Simulation summary

NbScP2I2 [P2/m, monoclinic] was studied in PBE+D3(BJ), where its formation enthalpy equals -0.58 eV/atom. WSnO5 [Pmn21, orthorhombic] was studied in DFT (PBEsol), where its effective mass of electrons equals 0.72 m_e. Within DFT (PBEsol), SnSSe [Cc, monoclinic] (+1.6% axial strain along [010] at fixed cross-section) (remark: doubtful) is found to have a hole conductivity effective mass (directional harmonic mean) of 0.453 m_e. ZrMoN2 [P-6m2, hexagonal] was studied in PET-OMAD-S (machine-learned potential), where its lowest zone-centre optic mode frequency (negative when imaginary) equals 150.1 cm-1. Within LAK, PtPdGe2 [Pmn21] (+2% uniaxial strain along [100]) is found to have a density of states N(E) averaged over approximately EF ± 0.2 eV of 0.260 states/eV per atom. AlGaLi2Ge2 [R3m, rhombohedral] (strained +3.6% in shear between [11-20] and [0001]) was studied in DFT (PBE) (remark: without LO-TO splitting), where its highest phonon wavenumber at q = 0 (without LO–TO splitting) equals 359 cm-1. NbYO4 [P2/c, monoclinic] was studied in DFT (PBEsol) (remark: without LO-TO splitting), where its highest phonon wavenumber at q = 0 (without LO–TO splitting) equals 795 cm-1. Experimentally, NbYO4 (M fergusonite (monoclinic), C2/c) has a highest zone-centre phonon of 832 cm⁻¹ (Raman-active modes only, Raman spectroscopy). D023-Ga3Zr was studied in TPSS, where its density of states N(E) averaged over approximately EF ± 0.2 eV equals 0.237 states/eV per atom. Within DFT (PBEsol), AgLaO2 [R-3m, rhombohedral] is found to have a volume of 19.0 Å^3/atom. Within mBJ, YGa2N3 [Immm] is found to have a hole conductivity effective mass (directional harmonic mean) of 0.694 m_e. Within DFT (PBE), Co4GeSi3 [R3] (at 3 GPa) is found to have a volume of 11.1 Å^3/atom. Within DFT (PBEsol), CoFe2Mn [C2/m, monoclinic] (under uniaxial strain of -3.6% in the [100] direction) is found to have a density of states N(E) averaged over approximately EF ± 0.2 eV of 1.034 states/eV per atom, a spin polarisation in the vicinity of the Fermi level of 35.34 % and a largest local spin magnetic moment μ_spin of 2.452 Bohr magnetons.